{"compound": "TlAgFe2Br8", "space_group": "C2/m", "method": "r2SCAN+U+rVV10 shifted to the HSE06 gap", "principal index of refraction at λ = 589 nm with vibration direction 31° from c": 2.27, "RI at 589 nm (vibration direction 51° from a)": 2.35, "n (λ = 589 nm, E at 33° to b)": 2.36}
{"compound": "NH4La(C2O4)(SO4)·H2O", "space_group": "P2_1/c", "method": "r2SCAN+rVV10 shifted to the HSE06 gap", "refractive index along the b axis at 589 nm": 1.64, "RI at 589 nm (vibration direction 7° from a)": 1.64, "RI at 589 nm (close to the ab-plane normal)": 1.67}
{"compound": "CsMgTiBr6", "space_group": "C2", "method": "r2SCAN+U+rVV10 shifted to the HSE06 gap", "principal index of refraction at λ = 589 nm with vibration direction 37° from c": 1.80, "RI at 589 nm (vibration direction 38° from a)": 1.82, "refractive index along the b axis at 589 nm": 1.83}
{"compound": "Ba2BS6", "space_group": "P2_1/c", "method": "r2SCAN+rVV10 shifted to the HSE06 gap", "RI at 589 nm (close to the ab-plane normal)": 2.27, "RI at 589 nm (vibration direction 8° from a)": 2.29, "refractive index along the b axis at 589 nm": 2.35}
{"compound": "KCrS2", "space_group": "R-3m", "method": "r2SCAN shifted to the HSE06 gap", "refractive index perpendicular to the c axis at 589 nm": 2.75, "nc(589 nm)": 2.42}
{"compound": "Rb2Pb3O6", "space_group": "C2/m", "method": "r2SCAN shifted to the HSE06 gap", "refractive index at 589 nm normal to the ab plane": 2.10, "index of refraction along a at a wavelength of 589 nm": 2.92, "refractive index along the b axis at 589 nm": 2.94}
{"compound": "LaNiO2(O2)", "space_group": "P-1", "method": "r2SCAN+U shifted to the HSE06 gap", "n (λ = 589 nm, E at 27° to b)": 2.04, "RI at 589 nm (close to the ab-plane normal)": 2.48, "RI at 589 nm (vibration direction 52° from a)": 2.59}
{"compound": "MnCuAs", "space_group": "Pnma", "method": "r2SCAN shifted to the HSE06 gap", "index of refraction along a at a wavelength of 589 nm": 5.91, "refractive index along the b axis at 589 nm": 4.75, "nc(589 nm)": 4.70}
{"compound": "RaPb3Se4", "space_group": "Cmmm", "method": "r2SCAN shifted to the HSE06 gap + SOC", "index of refraction along a at a wavelength of 589 nm": 4.28, "refractive index along the b axis at 589 nm": 4.41, "nc(589 nm)": 4.44}
{"compound": "K4P2S6·4H2O", "space_group": "P2_1/c", "method": "r2SCAN shifted to the HSE06 gap", "RI at 589 nm (close to the ab-plane normal)": 1.87, "refractive index along the b axis at 589 nm": 1.94, "RI at 589 nm (vibration direction 7° from a)": 1.95}
{"compound": "AuPS4", "space_group": "P-1", "method": "r2SCAN+rVV10 shifted to the HSE06 gap", "n (λ = 589 nm, E at 37° to b)": 2.32, "RI at 589 nm (vibration direction 28° from a)": 2.43, "principal index of refraction at λ = 589 nm with vibration direction 40° from c": 3.29}
{"compound": "CaGa2Cl8", "space_group": "C2/m", "method": "r2SCAN+rVV10 shifted to the HSE06 gap", "refractive index along the b axis at 589 nm": 1.69, "principal index of refraction at λ = 589 nm with vibration direction 23° from c": 1.71, "RI at 589 nm (vibration direction 14° from a)": 1.74}